Computed values

formula & symmetry & functional & heat of formation [eV/atom] \\
\hline
Ti3N2 & C2/m & DFT (r2SCAN) & -1.64 \\